DFT results

dried amorphous SiO2, with strained, exposed Si and 1.4 free OH per nm², surface O atom (bonded to Si, and to Si of the adsorbate; level with the adsorbate-free surface's top heavy atom) beside reacted SiPh(OMe)3 (split into C8H11O2Si (on O) and CH3O (on Si)), coverage 0.69 per nm² by PBEsol ΔSCF on r2SCAN+rVV10 geometries (remark: its lab check passed, but had no case like this; one small patch, and a learned potential made the glass; the surface is metastable, as it has a lower form; other products may be lower) => core-level O 1s binding energy (from the vacuum level of the adsorbate-free surface, calibrated to one measured line) 537.01 eV, core-level O 1s binding-energy shift (relative to the substrate's own line) -1.16 eV